DFT results

Sb2STeSe in P2/m / rVV10 / bulk modulus B0 37 GPa
Cu2Sc2Ba3O5S2 in I4/mmm, uniaxially strained by -2.25% along [001] / GGA-PBEsol / strain energy 1.942 meV/atom / axial stress under uniaxial loading (tensile positive) -1.711 GPa
Zn2TiSi in P4/mmm / r²SCAN / E_f -0.33 eV per atom
Co2ZrHfAs2 in P-4m2 / PBEsol+U (remark: doubtful) / electron effective mass m* 0.50 m₀